Calculated properties

MgZnO2 (space group Pm, no. 6), biaxially strained by +2% in the (010) plane; GGA-PBE; me*: 0.26 mₑ
GaAl4P5 (space group Imm2, no. 44); PBE+D3(BJ) (remark: doubtful); me*: 0.34 mₑ
ScAlIn2O6 (space group R3, no. 146), +2.4% (10-10) biaxial strain, out-of-plane dimension fixed; GGA-PBEsol; me*: 0.31 mₑ
silicon(IV) oxide (space group I4/mmm, no. 139); GGA-PBEsol; me*: 0.60 mₑ; vs experiment: SiO2 (amorphous): electron mass 0.5 m_e (film, tunnelling effective mass, thermally grown thin oxide, Fowler-Nordheim tunnelling)
Pb2HfGeN4 (space group Cm), +1% uniaxial strain along [100]; GGA-PBE; me*: 0.54 mₑ
ScGaN2 (space group R-3m, no. 166); r²SCAN; me*: 0.53 mₑ
PbZn4S5 (space group I-4m2, no. 119); LDA (remark: doubtful); me*: 0.93 mₑ
LuCuNBr (space group P3m1); GGA-PBE; me*: 0.35 mₑ
Sc4AlGaN6 (space group C2/m), +0.8% biaxial strain in the (001) plane; GGA-PBEsol; me*: 0.34 mₑ
magnesium metasilicate (space group R3c, no. 161), +2.4% (0001) biaxial strain, out-of-plane dimension fixed; r²SCAN; me*: 0.41 mₑ
chalcopyrite CuGaTe2 (space group I-42d); GGA-PBE (remark: doubtful: the gap is so narrow that the bands may be inverted); me*: 0.03 mₑ
HfSnSSe3 (space group P3m1), +2% biaxial strain in the (0001) plane; PBE+D3(BJ); me*: 0.41 mₑ
barium fluosilicate (space group P2/m, no. 10), using the BaTiF6 cell parameters; r²SCAN; me*: 0.56 mₑ
alpha-Si3N4 (space group P31c), -0.5% biaxial strain in the (0001) plane; GFN1-xTB (tight binding); me*: 0.87 mₑ; vs experiment: Si3N4 (amorphous): electron mass 0.5 m_e (film, approximate value)
CdAlS2Cl (space group P2/m, no. 10); r²SCAN; me*: 0.28 mₑ
CdZnSn2O6 (space group R3, no. 146), biaxially strained by -2.25% in the (10-10) plane; GGA-PBEsol; me*: 0.18 mₑ
magnesium orthogermanate (space group P-3m1, no. 164), ε_[11-20] = +1.6%, uniaxial; r²SCAN; me*: 0.39 mₑ
LaScSi2O7 (space group C2, no. 5), biaxially strained by +2.4% in the (010) plane; GGA-PBEsol; me*: 2.27 mₑ
cinnabar-type mercury(II) selenide (space group P3221, no. 154), using the HgS cell parameters; PBE+D3(BJ); me*: 1.59 mₑ; vs experiment: unstrained HgSe (sphalerite, F-43m): electron mass 0.029 m_e
β-copper tetraiodomercurate, ε_[110] = +1.2%, uniaxial; LDA (remark: doubtful: the gap is so narrow that the bands may be inverted); me*: 0.11 mₑ
Ge2SiN4 (space group Cc, no. 9), biaxially strained by -4.5% in the (010) plane; LAK; me*: 0.35 mₑ
HfZr2SiO8 (space group C2/m, no. 12), ε_[100] = -3%, uniaxial; MS2; me*: 0.68 mₑ
HgZnS2 (space group Cm), -1.5% uniaxial strain along [010]; GGA-PBEsol; me*: 0.07 mₑ
CsBiF4 (space group R-3m, no. 166), P = 6 GPa; mBJ (remark: doubtful); me*: 1.26 mₑ
VCoSi (space group F-43m); rSCAN; me*: 0.38 mₑ
W3S4Se2, sheet, -1.2% biaxial strain in its plane; GFN1-xTB (tight binding) (remark: doubtful); me*: 0.84 mₑ
TlAu3O2 (space group P-3m1); GGA-PBEsol (remark: doubtful: the gap is so narrow that the bands may be inverted); me*: 0.30 mₑ
Li4Cl3Br (space group C2/m, no. 12), biaxially strained by +2.4% in the (010) plane; GGA-PBEsol; me*: 0.44 mₑ
Rb2Ca2Cl5Br (space group Cmmm, no. 65); rev-vdW-DF2; me*: 0.40 mₑ
GaAl7N8 (space group P3m1, no. 156); GGA-PBEsol; me*: 0.31 mₑ
Li8HfO6 (space group R-3, no. 148), ε_[0001] = +1%, uniaxial; GLLB-SC; me*: 0.68 mₑ
GaAlBN3 (space group P3m1, no. 156); mBJ (remark: doubtful); me*: 0.45 mₑ